First-principles data

Within PBE, W3Au in Fm-3m is found to have a volume per atom of 17 Å³ per atom.
An ultrathin sheet of SnMgTiTe4 in R3m (2 layers) was studied in rVV10 (remark: doubtful), where its workfunction equals 5.0 eV.
N substituting for O (3-fold site) in MgV2O6 in C2/m (16.7% N) was studied in PBEsol0 (remark: doubtful), where its calculated largest spacing between adjacent energy levels near the Fermi level equals 3.178 eV.
Neutral Ge on the Si site (Ge_Si) (site 4 of 5) in ordered Ge0.5Si2.5N4 in Pm (28-atom cell) was studied in r2SCAN, where its mean outward NN displacement Δr around the defect equals 0.078 Å and its largest displacement magnitude among host-lattice atoms equals 0.086 Å.
a CaC2-type lutetium dicarbide(100) slab (8.8 Å film) was studied in r2SCAN, where its average DOS within approximately ±0.2 eV of the Fermi level equals 0.309 states/eV per atom.
Within r2SCAN, a L12 cerium trialuminide(111) slab (19.9 Å film) (remark: doubtful) is found to have an average DOS within approximately ±0.2 eV of the Fermi level of 1.366 states/eV per atom.
Within PBE, Ti3VO8 in Cm (remark: doubtful) is found to have a mh* (harmonic average over directions) of 4.387 m₀.
Within LDA, the (001) surface of CoB in Pnma (7.8 Å film) (remark: doubtful: it includes the strain energy of another functional's geometry) is found to have a γ_surf of 3.8 J m⁻².
A neutral Al interstitial in In5AlAs6 in Cm (36-atom cell, from the pure elements) was studied in r2SCAN+D3(BJ)-ATM, where its E_form equals 3.3 eV.
Within r2SCAN, CoNi2Al3 in P-3m1 (remark: doubtful: it includes the strain energy of another functional's geometry) is found to have an energy of mixing ΔE_mix (reference states: NiAl and CoAl, both in space group Pm-3m) of 32.59 meV/atom.
Within revPBE, an antifluorite sodium telluride(111) slab (16.4 Å film) is found to have a calculated Eg (direct) of 2.400 eV.
Within PBEsol, ordered Mg0.5Zn0.5O in P4/mmm is found to have an E_f of -2.1 eV/atom.